Simulation summary

- P solute atom at the [001] symmetric tilt Σ5 (310) grain boundary in face-centred cubic Rh, most favorable segregation site, 1 solute per 0.91 nm²: r²SCAN shortest P-Rh distance from the solute 2.24 Å, Bader charge of the P solute 0.15 e, Voronoi volume of the P solute 11.4 Å³
- P at the coincidence interface of Rh(111) with Ti-terminated TiN(111), most stable site, one solute atom per 1.00 nm², matched at 16:13 surface cells, rotated by 13.9°, TiN strained by -0.4% and -0.4%: r²SCAN (remark: an idealized interface, with no sites tried inside the TiN) shortest P-Rh distance from the solute 2.34 Å, shortest P-Ti distance from the solute 2.47 Å, Bader charge of the P solute -0.30 e, Voronoi volume of the P solute 12.8 Å³